Calculated properties

formula & space group & case & theory & remark & result \\
\hline
Hg3Sb2Br2 & P-1, no. 2 & - & r2SCAN+D3(BJ) & - & mean atomic volume 34.3 A^3/atom \\
intermetallic Ti3Zn2In & Cmmm, no. 65 & - & r2SCAN meta-GGA & without LO-TO splitting & highest phonon wavenumber at q = 0 (without LO–TO splitting) 261 cm-1 \\
In3GaAs3Sb & Pmm2, no. 25 & - & r2SCAN meta-GGA & without LO-TO splitting & highest phonon wavenumber at q = 0 (without LO–TO splitting) 238 cm-1 \\
intermetallic ScNb2Al4 & I4/mmm, no. 139 & - & DFT (PBEsol) & - & wavenumber of the lowest-lying optical phonon at the Brillouin zone centre (negative if imaginary) 136.6 cm-1; phonon contribution to the basal-plane electrical resistivity at 300 K 27.81 uOhm cm; phonon contribution to the c-axis resistivity at 300 K 20.97 uOhm cm; λ 0.282; electron mean free path at 300 K 7.981 nm \\
potassium magnesium fluoride K3Mg2F7 & I4/mmm, no. 139 & - & MS0 & - & mean atomic volume 13.9 A^3/atom \\
Al2In2AsBi3 & Pmm2, no. 25 & - & HISS & - & theoretical VBM–CBM gap 0.00 eV \\
intermetallic Hf4FeNi & P4/mmm, no. 123 & - & r2SCAN meta-GGA & - & mean atomic volume 17.6 A^3/atom \\
tantalum niobium silicide TaNbSi4 & Cm, no. 8 & - & r2SCAN meta-GGA & - & formation enthalpy -0.04 eV atom⁻¹ \\
Co3Si & Pm-3m & - & DFT (PBEsol) & - & wavenumber of the lowest-lying optical phonon at the Brillouin zone centre (negative if imaginary) 196.0 cm-1 \\
Cs2Rb2OAt2 & I4/mmm, no. 139 & - & r2SCAN+D3(BJ) & - & mean atomic volume 44.0 A^3/atom \\
TiNbMoZn & P4mm & -3% uniaxial strain along [001], other dimensions held & r2SCAN meta-GGA & - & wavenumber of the lowest-lying optical phonon at the Brillouin zone centre (negative if imaginary) 151.0 cm-1 \\
InGaPAs & P3m1, no. 156 & +1.6% biaxial strain parallel to (10-10), zero out-of-plane strain & PET-OMAD-S (machine-learned potential) & - & energy relative to the unstrained structure 5.646 meV atom⁻¹; average in-plane stress (tensile positive) 2.261 GPa \\